Calculated properties

Calculations on H at the Σ5 (310)[001] symmetric tilt grain boundary of Cu (fcc) (1.24 solute atoms per nm²) with r2SCAN (remark: this method missed its lab check) yield a segregation energy at the most stable site, relative to the most stable site in bulk Cu (negative = bound) of -0.23 eV.